DFT results

ErAgSn intermetallic (No. 186), electrons as charge carriers | HSE06 hybrid DFT | thermoelectric power at 900 K and a carrier density of 1e+18 cm⁻³: -27 μV/K | thermoelectric power at 900 K and a carrier density of 1e+19 cm⁻³: -27 μV/K | thermoelectric power at 900 K and a carrier density of 1e+20 cm⁻³: -28 μV/K | thermoelectric power at 900 K and a carrier density of 1e+21 cm⁻³: -32 μV/K